Calculated properties

At the PET-MAD-S 1.6 (machine-learned potential) level, La2PdCuAl4 in Amm2 shows a lowest optical phonon at the zone centre (negative if imaginary) of 79.00 cm⁻¹.